formula & space group & system & method & remark & result & expt. \\
\hline
tetragonal Sr2AgCu2V3O12 & #88 & temperature: 300 & Boltzmann equation in r2SCAN+U & - & r2SCAN+U average phonon linewidth-to-frequency ratio at 300 K 4.9 %; relative coherence contribution to the lattice thermal conductivity at 300 K (r2SCAN+U) 64 % & - \\
CaO2 & I41/acd & - & r2SCAN+rVV10 & - & formation energy per atom -2.18 eV/atom & CaO2 (I4/mmm): formation enthalpy -659.4 kJ/mol (298 K) \\
t-HfO2 & - & - & hybrid DFT (HSE06) & - & calculated Eg 6.34 eV & HfO2 (phase not stated): band gap 5.8 eV (approximate) \\
cubic Pb3MgSeS3 & #217 & - & r2SCAN+rVV10 & - & net magnetization 0.00 μB/atom & - \\
orthorhombic Ga2S3 & #44 & - & DFT (r2SCAN) & - & mass per unit volume 3.56 g cm⁻³; decomposition energy (negative if stable) -29 meV/atom; cohesive energy of the solid 3.72 eV/atom & Ga2S3 (Cc): cohesive energy 3.92 eV per atom (heats of formation); Ga2S3 (β): density 3.63 g/cm³ (300 K) \\
CdInGaSnP4 & I-4 & - & HSE06+D3 & - & net magnetization 0.00 μB/atom & - \\
HgCd7Te8 & F-43m & - & r2SCAN+rVV10 & - & formation energy per atom -0.47 eV/atom & - \\
CuCdGe3As5 & P1 & temperature: 300 & Boltzmann equation in the hybrid HSE06 & k-mesh untested & direction-averaged lattice thermal conductivity κ_lat at 300 K from the HSE06 phonon BTE 7.98 W m⁻¹ K⁻¹; lowest directional lattice thermal conductivity at 300 K from the Boltzmann transport equation with HSE06 7.56 W m⁻¹ K⁻¹; HSE06 Boltzmann-transport lattice thermal conductivity anisotropy (highest/lowest direction) at 300 K 1.12 & - \\
tetragonal ScCoGa2Al11 & #99 & - & DFT (PBEsol) & - & formation energy per atom -0.21 eV/atom & - \\
orthorhombic CuAlSeS & #24 & - & DFT (r2SCAN) & - & formation energy per atom -0.85 eV/atom & - \\
2H-CuGaO2 & - & - & DFT (r2SCAN) & - & calculated Eg 1.28 eV & CuGaO2 (phase not stated): optical gap 3.6 eV (direct absorption edge, at F and L points) \\
LiW2O4I2Br3 & C2/c & - & r2SCAN+rVV10 & - & mass per unit volume 5.48 g cm⁻³; decomposition energy (negative if stable) 30 meV/atom; cohesive energy of the solid 4.57 eV/atom & - \\
monoclinic CoTaRe2O5 & #6 & - & r2SCAN+U & - & net magnetization 0.00 μB/atom & - \\
orthorhombic TlGe2Te3 & #44 & - & DFT (r2SCAN) & - & atomic volume 29.9 A^3/atom & - \\
monoclinic CsRb5BaSi8O20 & #6 & temperature: 300 & Boltzmann equation in r2SCAN & - & r2SCAN direction-averaged lattice thermal conductivity κL at 300 K 0.50 W m⁻¹ K⁻¹; 300 K lattice thermal conductivity (LTC) in the lowest-κ direction from r2SCAN Boltzmann transport calculations 0.45 W m⁻¹ K⁻¹; max-to-min anisotropy ratio of the phonon thermal conductivity at 300 K from r²SCAN BTE calculations 1.21; mean phonon Γ/ω at 300 K (r2SCAN BTE) 5.80 %; wave-like tunneling fraction of the lattice thermal conductivity at 300 K from the Boltzmann transport equation with r2SCAN 55.00 % & - \\
Mg2Ni3O6 & C2 & - & r2SCAN+U & - & mass per unit volume 5.05 g cm⁻³; decomposition energy (negative if stable) 81 meV/atom & - \\
orthorhombic NiGa2O4 & #74 & - & r2SCAN+U & - & atomic volume 10.1 A^3/atom & - \\
orthorhombic Cu2AlO3 & #59 & - & r2SCAN+U+rVV10, with HSE06's ε∞ & - & highest zone-centre vibrational frequency including the LO shift 908 1/cm; total width of the hyperbolic bands 388 1/cm & - \\
KIn2PTe2 & P-4m2 & - & hybrid DFT (HSE06) & - & calculated min. direct gap 1.39 eV & - \\
rhombohedral KPbInMoO6 & #146 & - & DFT (r2SCAN) & - & mass per unit volume 6.91 g cm⁻³; decomposition energy (negative if stable) 95 meV/atom; cohesive energy of the solid 4.74 eV/atom & - \\
cubic Lu3Au3Bi2Sb2 & #199 & temperature: 600, bands: hse06, carriers: holes, doping: 19 & AMSET without the carriers' screening of phonons (r2SCAN's bands fitted to HSE06's, with spin-orbit coupling) & - & p-type Seebeck coefficient S (10¹⁹ cm⁻³, 600 K, AMSET) 404 uV/K; peak thermoelectric power factor (PF) for holes calculated with AMSET at 600 K 47.2 μW/(cm K²); AMSET best-axis power factor S²σ at optimal hole doping at 600 K 47.2 μW/(cm K²); ratio of the maximum p-type power factor along the best axis to the worst-axis power factor at the same carrier concentration (AMSET, 600 K) 1.0; maximum p-type thermoelectric figure of merit at 600 K (assumed κL) 1.08 & - \\
Mg3GeTe & P3m1 & - & HSE06 with spin-orbit coupling where it matters, at 300 K & - & electron density-of-states effective mass (HSE06) 0.55 m_0 & - \\
Bi4Sn7Te13 & P-1 & - & r2SCAN+rVV10 & - & shear modulus 24 GPa; elastic modulus (E) 58 GPa & - \\
orthorhombic Be3AlAsTe3 & #31 & - & HSEsol & - & atomic volume 22.1 A^3/atom & - \\
orthorhombic MoO2Cl2 & #36 & - & DFT (r2SCAN) & - & mass per unit volume 3.03 g cm⁻³; decomposition energy (negative if stable) -45 meV/atom; cohesive energy of the solid 4.41 eV/atom & MoO2Cl2 (phase not stated): density 3.31 g/cm³ (290 K) \\
trigonal Te3S & #152 & temperature: 300 & r2SCAN+rVV10 & - & κL along the highest-κ direction at 300 K (r2SCAN, BTE) 1.77 W m⁻¹ K⁻¹; κL (avg., isotopically pure, 300 K, r2SCAN-BTE) 1.21 W m⁻¹ K⁻¹; four-phonon contribution to the total scattering rate of heat-carrying phonons at 300 K (BTE, r2SCAN) 8.0 %; mean free path above which phonons carry half of the heat at 300 K (Boltzmann transport, r²SCAN) 22.5 nm; aa component of the lattice thermal conductivity tensor at 300 K (BTE with r2SCAN force constants) 0.92 W m⁻¹ K⁻¹; phonon thermal conductivity along b at 300 K from r²SCAN Boltzmann transport calculations 0.92 W m⁻¹ K⁻¹ & - \\
trigonal Ti4Si2N7 & #164 & - & DFT (r2SCAN) & - & minimum plasma energy over polarizations 0.14 eV; principal plasma energy ratio ħω_p,mid/ħω_p,max 1; solar absorption efficiency of a flat surface 45 %; visible light transmittance of a film 200 nm thick 9 %; plasmonic quality factor −ε1/ε2 at 555 nm 0.00; optical reflectivity at a wavelength of 555 nm 7 % & - \\
hexagonal CaTh2Ni2 & #187 & - & DFT (r2SCAN) & - & shear modulus 6 GPa; elastic modulus (E) 17 GPa & - \\
hexagonal ScTiB4 & #191 & spin-orbit: if heavy & DFT (r2SCAN) & - & ρph(300 K) along the most conductive axis 6.75 uOhm cm; resistivity anisotropy ρ_max/ρ_min 1.18; phonon contribution to the resistivity at 77 K from Ziman's formula with the r2SCAN functional and any spin-orbit coupling (SOC) correction 0.16 uOhm cm; r2SCAN phonon-limited temperature coefficient of resistivity α at 300 K with any correction for spin-orbit coupling 0.561 % per K; Drude relaxation time at 300 K (r2SCAN, with any spin-orbit correction) 24.2 fs; r2SCAN plasma energy including any spin-orbit correction 5.33 eV & - \\
cubic TbScSe2 & #227 & - & DFT (r2SCAN) & - & formation energy per atom -1.91 eV/atom & - \\
cubic VCoSi & #216 & carriers: holes & PBEsol, with the gap widened to HSE06's & - & high-frequency dielectric constant with the band gap corrected to the HSE06 value 20.2; static dielectric constant with the band gap corrected to the HSE06 value 35.3 & - \\
Ni3Ti-type ZrPd3(10-11) slab & - & - & r2SCAN+rVV10 & - & γ_surf 2.29 J/m² & - \\